Computed values

Crystal & Symmetry & System & Method & Remark & Phononic thermal conductivity kph at 200 K [W/m-K] & Phononic thermal conductivity kph at 400 K [W/m-K] & Phononic thermal conductivity kph at 600 K [W/m-K] \\
\hline
wurtzite ZnO & - & N at the O position (NO), charge state +1, 2 unpaired electrons, free-carrier scattering neglected, defect concentration 1 × 10²⁰ cm⁻³, directionally averaged & HSE06 (partly with r2SCAN force constants) + T-matrix and Boltzmann transport & the same calculation in r2SCAN missed its lab check on dopants that give free carriers; the defect's scattering is probably a little low; leaves out scattering by the defect's spin or reorientation; from a small supercell, whose images affect the defect strongly & 33.3 & 19.8 & 14.0 \\
4H-SiC & P63mc & La on Si's site, 4H polytype, quasi-cubic (k) Si site, neutral, 1 unpaired electron, 1e20 defects/cm³, averaged over directions & HSE06 (partly with r2SCAN force constants) + T-matrix and Boltzmann transport & the same calculation in r2SCAN missed its lab check; leaves out scattering by the defect's spin or reorientation; from a small supercell, whose images affect the defect strongly; the force constants are rough & 151 & 101 & 77.8 \\
bixbyite In2O3 & - & Y at the In position (YIn), In(C2) site, q = +2, without phonon-carrier scattering, n_def = 1e20 cm⁻³ & HSE06 (partly with r2SCAN force constants) + T-matrix and Boltzmann transport & the same calculation in r2SCAN missed its lab check on dopants that give free carriers; the defect's scattering is probably a little low & 17.6 & 8.37 & 5.80 \\